DFT results

1. trigonal ZnSi4P4Br2 (P-3m1, No. 164): r2SCAN+rVV10 density 3.21 g/cm³, energy above competing phases 38 meV/atom, cohesive energy 3.84 eV/atom
2. PbB4O7 (Pmn21): HSE06 calculated band gap 5.61 eV